With r2SCAN ΔSCF, we obtain for an O atom (neighbours Ga at 1.84 Å (which has 5 O), In at 2.09 Å (4 O), In at 2.17 Å (5 O); 2.44 Å from the defect) at an O vacancy holding two H (charge 0; as two H on metals; the missing O was bonded to 2 In and 1 Ga; nearest metals Ga at 1.9 Å, In at 2.0 Å, In at 2.1 Å, In at 3.4 Å and In at 3.8 Å) in amorphous indium gallium oxide with an atomic In:Ga ratio of 2:1 (remark: not checked against measurements; a learned potential made the glass; the structure isn't a minimum in HSE06; includes a lasting rearrangement of the glass) a core-level O 1s binding-energy shift (relative to its element's mean in the defect-free film) of -0.19 eV.
Calculations on Al on Si's site next to interstitial H in HfSiO4 (I41/amd) (charge -1, spin 1/2, about C1 symmetry, nucleus: O with 1 Al at 1.74 Å and 2 Hf at 2.04 to 2.15 Å, 2.13 Å from the atom with the most spin) with HSE06 (remark: this charge is never the stable one) yield an isotropic ¹⁷O hyperfine coupling a of -39.1 MHz, an axial ¹⁷O hyperfine coupling b (A∥ = a + 2b) of -9.53 MHz, a quadrupole coupling eQVzz/h of ¹⁷O of 1.44 MHz, a field-gradient asymmetry η of 0.64, a net spin on the atom (in its Voronoi cell) of 0.054 electrons and a net s spin on the atom (in its PAW sphere) of 0.005 electrons.
With HSE06, we obtain for the Ta_i defect in ordered Ga0.75Al0.25P (P-43m, No. 215) (an ordered alloy) (remark: a lower state may be missing; this method missed its lab check) a highest stable charge of 2 e and a lowest stable charge of -1 e.
Calculations on the H_i-H_i complex in tetragonal tin(II) oxide (charge 0, C4v symmetry, local vibrational mode: the 3rd highest of 3, mainly a rattling of the whole H2 molecule, 2-fold degenerate) with HSE06 at r2SCAN's lattice yield a harmonic wavenumber of 578 cm-1.
With LAK on r2SCAN geometries, we obtain for InGaZnO4:V (R3m, 11.1% substitution on the Zn site, [V] = 1.4×10²¹ cm⁻³) (crystal with Ga and Zn in separate layers, periodic array of neutral dopants, at the undoped r2SCAN lattice, no spin-orbit coupling) (remark: not checked against measurements) a shift on doping of the lowest level into which the valence band edge splits (majority spin) of -0.188 eV, a spectral weight of the lowest level into which the valence band edge splits (majority spin) of 70 %, a shift on doping of the second-lowest level into which the valence band edge splits (majority spin) of 4.156 eV and a spectral weight of the second-lowest level into which the valence band edge splits (majority spin) of 13 %.
With r²SCAN, we obtain for interstitial C next to a vacancy of Al in Al8Mo3 (C2/m) (vacancy on the 4i Al site whose nearest neighbor is Al at 2.65 Å, cell with β = 101°) a relaxation volume (220-site supercell) of 3.1 Å³, a distance from the defect atom to the nearest Al atom of 1.92 Å and a distance from the C defect atom to the center of the vacant site of 2.10 Å.
With r2SCAN+rVV10, we obtain for the reaction O-Zr(NEtMe)3* + H2O + H2O → O-Zr(NEtMe)2(OH)* + HNEtMe + H2O (co-reactant's ligand exchange; following O-H* + Zr(NEtMe)4 → O-Zr(NEtMe)3* + HNEtMe; the grafted Zr is bonded to one O and one OH of the surface) on OH-terminated α-cristobalite SiO2(101) with 4.9 OH nm⁻² as single silanols (1.63 nm² cell) (remark: other bonds change too) a zero-point correction to the activation barrier (from the adsorbed state) of -0.07 eV, a zero-point correction to the transition-state energy (relative to the separated reactants) of 0.15 eV and a zero-point correction to the reaction energy (from the separated reactants to the separated products) of 0.16 eV.
Calculations on an isolated slab with 8 metal-atom layers built from bulk antipolar Pbca Hf0.5Zr0.5O2 in the (201) orientation (indexed on a 10.0 × 5.2 × 5.1 Å cell, Hf and Zr in alternate planes, with 3 H2O taken up on each face per 75 Å² cell) with r2SCAN+rVV10 (remark: not checked against measurements; sensitive to the arrangement of H) yield a mean cation Bader charge in cation layer 1 (counted from the face with the higher vacuum level) of 2.64 e, a mean cation Bader charge in cation layer 2 (counted from the face with the higher vacuum level) of 2.67 e, a mean cation Bader charge in cation layer 3 (counted from the face with the higher vacuum level) of 2.67 e, a mean cation Bader charge in cation layer 4 (counted from the face with the higher vacuum level) of 2.67 e, a mean cation Bader charge in cation layer 5 (counted from the face with the higher vacuum level) of 2.67 e and a mean cation Bader charge in cation layer 6 (counted from the face with the higher vacuum level) of 2.67 e.
With HISS, we obtain for an O vacancy in amorphous In-W oxide (In:W = 14:1) (remark: a learned potential made the glass; leaves out levels buried in the valence band; some of its traps are shallow in r2SCAN, and may ionise in a larger cell) a standard deviation over sites of the filled Kohn-Sham defect level (charge 0) of 0.51 eV.
With r²SCAN, we obtain for the Ca_Ga-Be_Ga complex in monoclinic gallium sesquioxide (charge 0, on the Ga site with 4 O at 1.84 to 1.87 Å and the Ga site with 6 O at 1.94 to 2.08 Å) a Bader charge of O (one atom 1.3 Å from the defect's centre) of -0.78 e, a Bader charge of O (one atom 1.8 Å from the defect's centre) of -1.44 e, a Bader charge of O (one atom 2.4 Å from the defect's centre) of -0.79 e, a Bader charge of Ga (one atom 2.6 Å from the defect's centre) of 1.89 e, a Bader charge of O (mean over 2 atoms 2.6 Å from the defect's centre) of -1.33 e and a Bader charge of O (one atom 2.8 Å from the defect's centre) of -1.45 e.
Calculations on the reaction In* + 3 F* + 2 H2O(g) → In vacancy + InF(OH)2(g) + 2 HF(g) at a top In atom (originally bonded to 3 O and 3 F) on fluorinated In2O3(111) surface of the bixbyite phase at a F coverage of 3.4 nm⁻² (1.78 nm² cell) with RPBE//r2SCAN+rVV10 (remark: r2SCAN+rVV10 missed its lab check on which materials etch) yield an overall reaction energy per atom removed of 4.40 eV.
Calculations on the neutral V_Ni defect in trinickel silicide (Pm-3m, No. 221) (rich limits set by the pure elements or spontaneous vacancies, ignoring other compounds) with PBEsol on r2SCAN geometries (remark: not checked against measurements) yield a formation energy (Ni-rich) of 1.70 eV and a formation energy (Si-rich) of 1.00 eV.
With PBEsol, we obtain for a lone Co atom adsorbed on Ti(0001) with both in-plane lattice constants expanded by 1.5% (remark: the adatom is metastable, as it's lower once it enters or rearranges the surface; functionals disagree on its spin) an energy change on exchange with a surface atom of -0.220 eV.
With HSE06, we obtain for a near-interface carbon interstitial in Al2O3/4H-SiC(0001) (3.6 Å into the 4H-SiC from interface 2, the C face, (000-1), of 4H-SiC against Al2O3, bonded to 1 C + 3 Si at charge +2, bonded to 1 C + 3 Si at charge -2) (remark: one site in one model; includes a wider rearrangement of the stack; not converged with the cell's size; this method missed its lab check; includes rebonding) a vertical level above valence band of 4H-SiC (charge -1 to -2) of 3.30 eV, a relaxation energy after the vertical transition (charge -1 to -2) of 0.91 eV, a vertical level above valence band of 4H-SiC (charge -2 to -1) of 1.54 eV, a relaxation energy after the vertical transition (charge -2 to -1) of 0.85 eV and a mass-weighted displacement ΔQ between the charge states (-1/-2) of 2.9 amu^½ Å.
With TASK, we obtain for a vacant O site near the interface of SiO2 on both polar faces of Al0.25Ga0.75N (1.8 Å into the amorphous SiO2 from interface 2, the N face, (000-1), of Al0.25Ga0.75N against SiO2, at a site bonded to 1 Ga + 1 Si) (remark: one site in one model; the defect moves or rebonds away from this site; not converged with the cell's size; the same calculation in HSE06 missed its lab check) a transition level above valence band of Al0.25Ga0.75N (+2/0) of 1.78 eV.
Calculations on a random atom in a-InGaZnO (In:Ga:Zn = 3:2:1) (defect-free) with r2SCAN ΔSCF (remark: not checked against measurements; a learned potential made the glass) yield a core-level O 1s binding-energy shift (relative to its element's mean in the defect-free film, mean over 64 sites) of -0.05 eV, a core-level O 1s binding-energy shift (relative to its element's mean in the defect-free film, lowest of 64 sites) of -0.89 eV, a core-level O 1s binding-energy shift (relative to its element's mean in the defect-free film, highest of 64 sites) of 0.66 eV, a scatter (1σ) of the core-level O 1s binding-energy shift (over 64 sites) of 0.36 eV, a core-level O 1s binding-energy shift (relative to its element's mean in the defect-free film, mean over the 16 sites where it's bonded to 2 In and 1 Ga) of -0.07 eV and a core-level O 1s binding-energy shift (relative to its element's mean in the defect-free film, mean over the 6 sites where it's bonded to 2 In and 2 Ga) of 0.31 eV.
Calculations on the protonolysis reaction B(CH3)3(g) + HI(g) → BI(CH3)2(g) + CH4(g) with PBE0-D3(BJ)//ωB97X-D3(BJ) yield a reaction enthalpy at 298 K of -72.9 kJ/mol.
With r2SCAN with semicore states, we obtain for an O atom (bonded to 4 Zn at 1.91 to 2.08 Å) in amorphous Ga-Zn oxide (Ga:Zn = 1:5) (defect-free, quenched sample 5) (remark: such values missed their lab check; a learned potential made the glass) a quadrupole coupling C_Q of ¹⁷O of -2.22 MHz.
Calculations on NH3(ads) → NH2(ads) + H(ads) on Ir(111) at a CH2CHCH2 precoverage of 1.9 nm⁻² (1.03 nm² cell) with harmonic transition-state theory on optB88-vdW//rev-vdW-DF2 (remark: the same calculation in rev-vdW-DF2 missed its lab check on clean surfaces' barriers; any barrier to entering the layer is left out) yield a log10 of the reaction probability per collision from the gas (300 °C, if the layer doesn't block it) of -4.1.
With HSE06, we obtain for H at an interstitial site in amorphous In-Sn-Zn oxide (In:Sn:Zn = 4:1:1 at. ratio) (remark: a learned potential made the glass; probably too shallow; leaves out levels buried in the valence band) a standard deviation over sites of the filled Kohn-Sham level of H (charge -1) of 0.15 eV.
With HSE06 on r2SCAN geometries, we obtain for the recoil ejection of H from the surface of clean Ge(100)-p(2×2) buckled-dimer surface after addition of 3.1 HF per nm² (kick along the outward normal to the H atom, which has 1 H-Ge bond to the surface and lies 0.12 Å below the highest atom, 1.28 nm² cell at 0 K) (remark: the same calculation in r2SCAN missed its lab check on differences between elements' cohesive energies) a frozen-atom removal energy (to take neutral H far away with every atom frozen) of 3.14 eV.
With r²SCAN, we obtain for a Ga atom (bonded to 4 O; 2.60 Å from the defect) at an O vacancy (charge +2; the missing O was bonded to 2 Ga and 1 Zn; nearest metals Ga at 1.9 Å, Zn at 2.6 Å, Ga at 2.6 Å, Ga at 3.3 Å and Zn at 3.4 Å) in amorphous In-Ga-Zn oxide (In:Ga:Zn = 1:3:2) (remark: not checked against measurements; a learned potential made the glass; without the cell's charged background, about 0.2 eV higher per unit of positive charge; with the core hole its sign may differ) an initial-state Ga 1s binding-energy shift (relative to its element's mean in the defect-free film) of 0.13 eV and an initial-state Ga 1s binding-energy shift (relative to the same atom without the defect) of 0.20 eV.
With optB88-vdW//rev-vdW-DF2, we obtain for the dissociation of adsorbed AlH(CH3)2 into adsorbed Al(CH3)2 and H on CH3-precovered Al/Rh-terminated RhAl(110) (7.9 CH3/nm²) (1.01 nm² cell) (remark: the same calculation in rev-vdW-DF2 missed its lab check on clean surfaces' barriers; the surface itself rearranges; the layer rearranges into a higher form than its reference, and a lower one may exist) an activation barrier from the adsorbed reactant of 0.28 eV and a reverse activation barrier from the separately adsorbed products of 0.35 eV.
With r²SCAN, we obtain for Cd on Ga's site next to P on N's site in wurtzite GaN (P63mc) (in its lowest form at each charge) (remark: not checked against measurements) a lowest principal value of the elastic dipole (positive if it expands the crystal) (charge 0) of 19.3 eV, a middle principal value of the elastic dipole (positive if it expands the crystal) (charge 0) of 28.6 eV and a highest principal value of the elastic dipole (positive if it expands the crystal) (charge 0) of 29.7 eV.